| crystal | case | functional | remark | closest W-Al separation at the solute atom [Å] | closest W-Ta separation at the solute atom [Å] | closest W-Ni separation at the solute atom [Å] | Bader partial charge of the W impurity atom [e] | Voronoi polyhedral volume of the W solute atom [Å3] |
|---|---|---|---|---|---|---|---|---|
| substitutional W on the Ni sublattice at the NiAl(110)/bcc Ta(110) coincidence interface | ground-state site, 1 solute atom / 0.70 nm², 2:3 surface-cell match, in-plane rotation 0°, strain in Ta 0.1% and 0.1% | DFT-r2SCAN | an idealized interface, with no sites tried inside the Ta | 2.57 | 2.64 | 2.90 | -2.22 | 14.6 |